First-principles data

monoclinic Ba1 Bi1 Sb1 (P2_1/m, monoclinic) was studied in r²SCAN+rVV10, where its negative of the ratio of the real to the imaginary part of the permittivity at 633 nm equals 0.00, its R(633 nm) equals 47 %, its visible light transmittance of a film 10 nm thick equals 25 % and its polarization contrast in reflectance at 633 nm equals 16 points.
YGeTe4 (Cmcm) was studied in r²SCAN+D4, where its negative of the ratio of the real to the imaginary part of the permittivity at 633 nm equals 0.00, its R(633 nm) equals 40 %, its solar absorptance of a flat surface equals 50 % and its visible light transmittance of a 10 nm thick film equals 67 %.
trigonal Cl2 O1 Sc2 (P-3m1, trigonal) was studied in r²SCAN+rVV10, where its negative of the ratio of the real to the imaginary part of the permittivity at 633 nm equals 0.00 and its R(633 nm) equals 56 %.
Within r2SCAN meta-GGA, NbAs (I41md) is found to have a negative of the ratio of the real to the imaginary part of the permittivity at 633 nm of 0.00, a R(633 nm) of 51 % and a visible light transmittance of a film 10 nm thick of 23 %.
TiReTc (P-3m1) was studied in r2SCAN meta-GGA, where its negative of the ratio of the real to the imaginary part of the permittivity at 633 nm equals 0.05, its R(633 nm) equals 63 %, its polarization contrast in reflectance at 633 nm equals 6 points, its imaginary part of the interband dielectric function averaged over 800–2500 nm equals 63.4, its ⟨σ_abs⟩/V over the 700–1350 nm band for a small sphere in H₂O equals 2.7 μm² per μm³ and its ⟨σ_abs⟩/V over the 400–700 nm band for a small sphere in H₂O equals 8.9 μm² per μm³.
O3-NaTiO2 was studied in r2SCAN meta-GGA, where its negative of the ratio of the real to the imaginary part of the permittivity at 633 nm equals 0.00 and its imaginary part of the interband dielectric function averaged over 800–2500 nm equals 3.0.
Within r²SCAN+rVV10, orthorhombic Te5 Zr1 (Cmcm, orthorhombic) is found to have a negative of the ratio of the real to the imaginary part of the permittivity at 633 nm of 0.00 and a R(633 nm) of 47 %.
Within r²SCAN+rVV10, Sr3Pd2O5 (Immm) is found to have a negative of the ratio of the real to the imaginary part of the permittivity at 633 nm of 0.00 and a R(633 nm) of 25 %.
tetragonal Ca1 Ge2 Pd2 (I4/mmm, tetragonal) was studied in r2SCAN meta-GGA, where its negative of the ratio of the real to the imaginary part of the permittivity at 633 nm equals 0.53, its R(633 nm) equals 57 % and its visible light transmittance of a 10 nm thick film equals 47 %.
Within r²SCAN+rVV10, rhombohedral Cl4 Hf1 O1 Zr3 (R3m, rhombohedral) is found to have a negative of the ratio of the real to the imaginary part of the permittivity at 633 nm of 0.00 and a R(633 nm) of 34 %.
WC-type ZrSe (P-6m2) was studied in r2SCAN meta-GGA, where its negative of the ratio of the real to the imaginary part of the permittivity at 633 nm equals 0.00, its R(633 nm) equals 48 % and its visible light transmittance of a 10 nm thick film equals 28 %.
trigonal Hf3 N12 Sc2 Ti7 (P-3m1, trigonal) was studied in r2SCAN meta-GGA, where its negative of the ratio of the real to the imaginary part of the permittivity at 633 nm equals 2.69, its R(633 nm) equals 81 % and its polarization contrast in reflectance at 633 nm equals 4 points.
Within r²SCAN+rVV10, tetragonal Fe1 Li1 P1 (P4/nmm, tetragonal) is found to have a negative of the ratio of the real to the imaginary part of the permittivity at 633 nm of 0.00 and a R(633 nm) of 44 %.
Within r2SCAN meta-GGA, trigonal Mo1 Ni1 P8 (P-31c, trigonal) is found to have a negative of the ratio of the real to the imaginary part of the permittivity at 633 nm of 0.00, a R(633 nm) of 52 %, a visible light transmittance of a film 10 nm thick of 21 %, a polarization contrast in reflectance at 633 nm of 1 points, an imaginary part of the interband dielectric function averaged over 800–2500 nm of 28.1 and a ⟨σ_abs⟩/V over the 700–1350 nm band for a small sphere in H₂O of 3.3 μm² per μm³.
hexagonal Mg1 P4 Rh6 (P-6m2, hexagonal) was studied in r²SCAN+rVV10, where its negative of the ratio of the real to the imaginary part of the permittivity at 633 nm equals 0.00 and its R(633 nm) equals 49 %.
Within r2SCAN meta-GGA, orthorhombic TiNiSi is found to have a negative of the ratio of the real to the imaginary part of the permittivity at 633 nm of 0.00, a R(633 nm) of 55 %, a visible light transmittance of a film 10 nm thick of 21 %, a polarization contrast in reflectance at 633 nm of 14 points and a redness minus yellowness (a* − b*) of -3.